DFT results

Compound; Space group; System; Functional; Defect formation energy [eV]
CdGeTeO6; P312, No. 149; neutral oxygen vacancy defect (VO), 27-atom cell, from the pure elements; GGA-PBEsol; 2.58